{"compound": "wurtzite GaN", "system": "Ca(Ga), charge 0, spin 1/2, about Cs symmetry, nucleus: Ga with 4 N at 1.93 to 1.95 Å, 4.67 Å from the atom with the most spin, mean of 2 alike", "method": "PBEsol on HSE06 geometries", "⁶⁹Ga quadrupole coupling constant [MHz]": -3.80, "atomic spin population (Voronoi partitioning) [electrons]": 0.003}